Calculated properties

the gas-phase ligand exchange TiH2Br2 + AlH3 → TiH3Br + AlH2Br | ωB97X-D3(BJ) | internuclear separation of the reacting Ti–Br bond in the first reactant 2.31 Å | Mayer bond order (MBO) of the reactive Ti–Br bond in the first reactant 1.17 | q_Hirshfeld(Ti) in the first reactant 0.41 e | reacting Al-H bond distance in reactant 2 1.59 Å | Mayer bond order of the reacting Al-H bond in the second reactant 0.95 | Hirshfeld charge on Al in the second reactant 0.49 e
Si dangling bond with three Si back-bonds in the near-interface region of Si(001) covered by SiO₂, 0.7 Å into the Si from interface 2, total charge 0, reaction: Si-H → bare Si + H in a nearby bond | r2SCAN (remark: one path at one site in one model; the same calculation in HSE06 missed its lab check) | forward energy barrier 2.24 eV
SiO₂ (amorphous, OH coverage 4.1 nm⁻²), reaction (O)2SiHCl* + H2O → (O)2SiH(OH)* + HCl (co-reactant's ligand exchange; following O-H* + SiHCl3 → O-SiHCl2* + HCl and then O-H* + O-SiHCl2* → (O)2SiHCl* + HCl; the grafted Si is bonded to two O of the surface), cell area 1.45 nm² | HSE06-D3(BJ)//r2SCAN+rVV10 with a CCSD(T) cluster correction (remark: not checked against measurements; one patch of a glass that a learned potential made) | adsorption energy prior to reaction (negative values indicate binding) -0.54 eV | E(separated products) − E(separated reactants) -0.18 eV | ΔE_rxn from separated reactants to products still adsorbed on the surface -0.47 eV | ΔE for desorption of the volatile product 0.29 eV
MoF₅(a) → MoF₄(a) + F(a) on Si-terminated Mo₃Si(110) predosed to a coverage of 14.8 H atoms/nm², supercell area of 1.35 nm² | harmonic transition-state theory on RPBE//rev-vdW-DF2 (remark: the layer rearranges into a higher form than its reference, and a lower one may exist; it may split as it lands; may be too fast, as any rise to the separated fragments isn't counted; further bonds break past the saddle) | log10 of the forward rate constant in s⁻¹ at 200 °C 10.0 | log10 of the forward rate constant in s⁻¹ at 300 °C 10.5 | log10 of the forward rate constant in s⁻¹ at 400 °C 10.9